## hydroxylated (0001) slab of wurtzite ZnO (bridging OH: 5.6 nm⁻²), surface O atom (bonded to H and 2 Zn; 0.1 Å above the adsorbate-free surface's top heavy atom; one of 2 alike) beside the adsorbed product of the step O-H* + Sn(tBu)(NMe2)3 → O-Sn(tBu)(NMe2)2* + HNMe2, at a coverage of 0.92/nm²
r2SCAN on r2SCAN+rVV10 geometries results
remark: the slab has an unscreened polarization field; the product may have lower forms
Bader atomic charge q(O) in the electronic ground state: -1.27 e
Bader charge on O in the core-hole state, including the charge of the hole: -0.81 e

## β-gallia in C2/m, Hf_Ga-H_i pair, net charge 0, at the Ga lattice position having 6 O atoms 1.94 to 2.07 Å away
r²SCAN results
average Bader charge of 2 O atoms 5.3 Å from the defect center: -1.31 e

## monoclinic hafnium dioxide, C_O-Nb_Hf pair, net charge +3, at the O lattice position having 3 Hf atoms 2.04 to 2.14 Å away
r²SCAN results
average Bader charge of 2 O atoms 4.1 Å from the defect center: -1.32 e
Bader effective charge of an individual Hf atom at a distance of 4.2 Å from the defect center: 2.65 e

## cubic yttrium(III) oxide, Bi_Y center, q = +2, Y site (6 × O, 2.28 Å)
r²SCAN results
average Bader charge of 6 O atoms 2.1 Å from the defect center: -1.32 e
average Bader charge of 6 Y atoms 3.6 Å from the defect center: 2.20 e
average Bader charge of 3 Y atoms 4.0 Å from the defect center: 2.20 e

## bare (1-102) surface of α-Al2O3, O atom (bonded to C, and to Al of the surface; accepting an H bond from O) of intact adsorbed acetylacetone (enol), at a coverage of 0.82/nm²
r2SCAN on r2SCAN+rVV10 geometries results
remark: at best metastable, as a reacted form is lower
Bader atomic charge q(O) in the electronic ground state: -1.30 e
Bader charge on O in the core-hole state, including the charge of the hole: -0.79 e
Bader electrons gained by the adsorbate upon core-hole creation (overestimates the charge transfer): 0.20

## HfZrO4 in Pc, Ta on Hf's site next to a vacancy of Hf, polar orthorhombic phase, Hf and Zr in alternate (001) planes, charge -3
r²SCAN results
partial charge q from Bader analysis of one O atom 3.8 Å away from the defect center, the lower in signed value of 2 types there: -1.32 e
net Bader charge of one oxygen atom located 3.8 Å from the center of the defect, for the higher-valued of 2 kinds of site there: -1.21 e
Bader effective charge of an individual Hf atom at a distance of 4.1 Å from the defect center: 2.64 e
Bader effective charge of an individual Zr atom at a distance of 4.8 Å from the defect center: 2.63 e
Bader effective charge of an individual O atom at a distance of 4.9 Å from the defect center: -1.31 e

## HfSiO4 in I41/amd, F on O's site next to a vacancy of Si, charge -3
r²SCAN results
Bader effective charge of an individual O atom at a distance of 4.6 Å from the defect center: -1.51 e

## hydroxylated m-ZrO2(001) slab with 7.5 bridge-bonded OH per nm² of surface, surface O atom (bonded to 2 Zr, and to Ta of the adsorbate; level with the adsorbate-free surface's top heavy atom; one of 2 alike) beside the adsorbed product of the step O-H* + Ta(NMe2)5 → O-Ta(NMe2)4* + HNMe2, at a coverage of 0.93/nm²
r2SCAN on r2SCAN+rVV10 geometries results
remark: the product may have lower forms
Bader atomic charge q(O) in the electronic ground state: -1.27 e
Bader charge on O in the core-hole state, including the charge of the hole: -0.80 e
initial-state ΔBE(O 1s) range across like atoms (max − min): 0.23 eV

## hexagonal lanthanum(III) oxide in P-3m1, Ge_La-O_i pair, charge -1, on the O site with 4 La at 2.37 to 2.45 Å, atom: O with 4 La at 2.30 to 2.63 Å and 3 O at 2.84 to 2.87 Å, part of the defect
r²SCAN results
ground-state q_Bader(O): -1.36 e

## α-cristobalite SiO2(101) surface with 4.9 single silanol groups per nm², O atom (in C4H13N2O3Si; bonded to 2 O) of the adsorbed product of the step O-SiH(NMe2)2* + O3 → O-SiH(NMe2)(NMeCH2-OOOH)* (earlier: SiH(NMe2)3 binds at O-H and loses NMe2 as HNMe2), at a coverage of 0.61/nm²
r2SCAN on r2SCAN+rVV10 geometries results
remark: the product may have lower forms
Bader atomic charge q(O) in the electronic ground state: -0.06 e

## hydroxyl-terminated bixbyite In2O3(111) with 3.4 bridging OH groups per square nanometer, surface O atom (bonded to In, and to Si of the adsorbate; accepting an H bond from O; 0.6 Å above the adsorbate-free surface's top heavy atom) beside reacted SiMe3Cl (split into C3H9Si (on O) and Cl (on In)), at a coverage of 0.56/nm²
r2SCAN on r2SCAN+rVV10 geometries results
remark: other products may be lower
Bader atomic charge q(O) in the electronic ground state: -1.47 e
Bader charge on O in the core-hole state, including the charge of the hole: -0.87 e

## sandwich of non-crystalline Al2O3 between tungsten (110) slabs enriched in oxygen by 6.2 atoms per nm², O atom (bonded to 1 Si at 1.61 Å and 2 Al at 1.83 to 1.97 Å; bonded to the added Si; 3.8 Å into the amorphous Al2O3 from the electrode's outer plane) at Si on Al's site (3.1 Å into the amorphous Al2O3 from the electrode's outer plane) in a stack
r²SCAN results
remark: one small model of the interface; the stack has a lower, rebuilt form; includes a wider rearrangement of the stack
net atomic charge of O from Bader analysis of the ground state: -1.72 e
on-site electron population difference, core-hole state minus ground state, in bands within ~1 eV of E_F: 0.00

## rocksalt magnesia, Hg_Mg center, net charge 0 e
r²SCAN results
average Bader charge of 6 O atoms 2.3 Å from the defect center: -1.54 e
average Bader charge of 9 Mg atoms 3.0 Å from the defect center: 1.67 e
average Bader charge of 6 Mg atoms 4.3 Å from the defect center: 1.66 e

## bare Cu(100), O atom (bonded to H and C, and to Cu of the surface; donating an H bond to O) of intact adsorbed hexafluoroacetylacetone (enol), coverage 0.99 per nm²
r2SCAN on r2SCAN+rVV10 geometries results
Bader atomic charge q(O) in the electronic ground state: -1.17 e
Bader charge on O in the core-hole state, including the charge of the hole: -0.79 e
Bader electrons gained by the adsorbate upon core-hole creation (overestimates the charge transfer): 0.60

## sandwich of non-crystalline Al2O3 between molybdenum (110) slabs enriched in oxygen by 6.2 atoms per nm², O atom (bonded to 1 Al at 1.78 Å, 2 Mo at 2.02 to 2.15 Å and 1 La at 2.35 Å; bonded to the added La; 1.4 Å outside the electrode's outer plane) at La on Mo's site (0.6 Å outside the electrode's outer plane) in a stack
r²SCAN results
remark: one small model of the interface; the stack has a lower, rebuilt form
net atomic charge of O from Bader analysis of the ground state: -1.40 e

## pristine palladium (111) substrate, O atom (in C5MoO5; bonded to C; O-C 1.14 Å) of reacted Mo(CO)6 (split into C5MoO5 (on Pd) and CO (on Pd)), at a coverage of 0.95/nm²
r2SCAN on r2SCAN+rVV10 geometries results
remark: other products may be lower; a charge-transfer final state, so the main line may lie higher
Bader charge on O in the core-hole state, including the charge of the hole: -0.71 e
Bader electrons gained by the adsorbate upon core-hole creation (overestimates the charge transfer): 0.91